When PbSeSnTe in P4mm (ε_[001] = -1.5%, uniaxial) is calculated with DFT-PBEsol (remark: doubtful), the strain energy E_s is 1.827 meV atom⁻¹.

We ran SOGGA on ordered Hg0.5Cd0.5Se0.5Te0.5 in P3m1 (ε_[1-100] = +2.4%, uniaxial) and found that its strain energy E_s is 1.881 meV atom⁻¹ and its stress along the uniaxial loading direction (positive for tension) is 0.909 GPa.

We ran DFT-r2SCAN on Hf6NO in P-3 (+2% equibiaxial strain in (0001)) (remark: doubtful) and found that its strain energy E_s is 12.91 meV atom⁻¹.

We ran SevenNet-l3i5+D3(BJ) (machine-learned potential) on HfS8Se2Sn4 in C2/m (-3% equibiaxial strain in (001)) and found that its strain energy E_s is 10.62 meV atom⁻¹ and its average in-plane normal stress (+ tensile, − compressive) is -2.676 GPa.

We ran DFT-r2SCAN on Bi4Hf5 in I4/m (+1.6% equibiaxial strain in (001)) (remark: doubtful) and found that its strain energy E_s is 3.528 meV atom⁻¹.

When RuAl2 in I4/mmm (-0.5% uniaxial strain along [001]) is calculated with revTPSS, the strain energy E_s is 0.238 meV atom⁻¹ and the stress along the uniaxial loading direction (positive for tension) is -1.107 GPa.

We ran DFT-r2SCAN on Sn2Te3 in P1 (-0.5% equibiaxial strain in (001)) and found that its strain energy E_s is 0.202 meV atom⁻¹ and its average in-plane normal stress (+ tensile, − compressive) is -0.157 GPa.

When Pd6ScTi in P4/mmm (-1% equibiaxial strain in (001)) is calculated with OFR2, the strain energy E_s is 1.962 meV atom⁻¹ and the average in-plane normal stress (+ tensile, − compressive) is -2.289 GPa.

We ran DFT-PBEsol on Hg6S4SeTe in P3m1 (-2% uniaxial strain along [11-20]) and found that its strain energy E_s is 1.272 meV atom⁻¹ and its stress along the uniaxial loading direction (positive for tension) is -0.778 GPa.

When ordered Hf0.5Ti0.5S1.5Se0.5 in Cm (applied [001]–[010] shear of +5.4%) is calculated with r2SCAN+D3(BJ), the strain energy E_s is 11.18 meV atom⁻¹ and the τ_shear is 3.111 GPa.

When CrCo2PdN in P4/mmm (+1.6% uniaxial strain along [001]) is calculated with DFT-PBEsol (remark: doubtful: two programs disagree under PBEsol), the strain energy E_s is 3.309 meV atom⁻¹ and the stress along the uniaxial loading direction (positive for tension) is 5.955 GPa.

We ran SevenNet-l3i5 (machine-learned potential) on MgMnMo2O8 in P2 (biaxially strained by +1% in the (010) plane, cell otherwise fixed) and found that its strain energy E_s is 2.094 meV atom⁻¹ and its average in-plane normal stress (+ tensile, − compressive) is 2.819 GPa.